DFT results

Q: What does r2SCAN with HSE06 band edges give for tungsten on the niobium site (W_Nb) in Nb2MoO8 [P1] (under growth conditions most conducive to the defect, on the 1a site at (0, 0, 0)) (remark: further charges may be stable)?
A: The ΔH_f (E_F = E_VBM + E_g/2) is -0.62 eV.

Q: What does r2SCAN with HSE06 band edges give for Ge on B's site in Cd2B2O5 [P-1] (site 2i at 0.33 0.33 0.66, in the growth that favours it most)?
A: The ΔH_f (E_F = E_VBM + E_g/2) is 0.77 eV.

Q: What does r2SCAN with HSE06 band edges give for a fluorine antisite on the oxygen site (F_O) in AuOF [R-3] (assuming phase equilibrium with the bulk decomposition products)?
A: The ΔH_f (E_F = E_VBM + E_g/2) is 1.16 eV.

Task: estimate the r2SCAN with HSE06 band edges result for fluorine on the oxygen site (F_O) in NiAs-type BaO (at the allowed chemical potentials that minimize its formation energy) (remark: further charges may be stable).
Answer: ΔH_f (E_F = E_VBM + E_g/2) -1.18 eV